Computed values

With r²SCAN, we obtain for Ni on Ti's site in TiSi2 (Cmcm) (remark: not checked against measurements) a solution energy (against bulk Ni and bulk Ti) of 2.59 eV.

With RPBE on r²SCAN geometries, we obtain for a Ga-for-Ir substitution (Ga$_\text{Ir}$) in iridium oxide IrO$_2$ (P4$_2$/mnm, tetragonal) (chemical-potential range limited by precipitation of the pure elements or by vacancies forming spontaneously, without other compounds as competing phases) (remark: not checked against measurements) a solution energy (Ir-rich, Ga from bulk Ga) of -2.59 eV and a solution energy (O-rich, Ga from bulk Ga) of -4.42 eV.

With PBEsol on rescaled r²SCAN geometries, we obtain for C trapped at a vacancy of Si in tantalum silicide TaSi$_2$ (P6$_2$22, hexagonal) (C uptake from CH$_4$ with H$_2$ evolution, at a site bordered by 5 Si and 5 Ta, counting the cost of creating the vacancy by moving one Si to its elemental phase) (remark: not checked against measurements) a solution energy (without zero-point energy) of 4.82 eV and a solution energy (with zero-point energy from r2SCAN) of 4.20 eV.

With r²SCAN, we obtain for an added La atom in a-MoN (relaxed from the largest voids, site-averaged) (remark: not checked against measurements; a learned potential made the glass; an estimate, as the glass settled further at some sites) a solution energy (against bulk La) of -1.98 eV.